Simulation summary

When P on Si's site next to interstitial H in 4H-SiC (P63mc) (4H polytype, charge +1, spin 1/2, on the hexagonal site of Si, about C3v symmetry, nucleus: Si with 4 C at 1.86 to 1.93 Å, 2.65 Å from the atom with the most spin, mean of 3 alike) is calculated with HSE06 (remark: this charge is never the stable one; the isotropic part lacks core polarization), the isotropic hyperfine interaction with the ²⁹Si nucleus is -42.7 MHz and the ²⁹Si anisotropic hyperfine parameter b (with A∥ = a + 2b) is -1.20 MHz.